Computed values

crystal  system  theory  remark  ¹⁷O NMR quadrupolar coupling parameter C_Q [MHz]  η_Q
amorphous InGaZnO4 (cooled at 270 K/ps)  O atom (bonded to 1 In, 2 Ga and 1 Zn at 1.82 to 2.21 Å), defect-free, quenched sample 7  r2SCAN meta-GGA  such values missed their lab check; a learned potential made the glass  3.52  0.88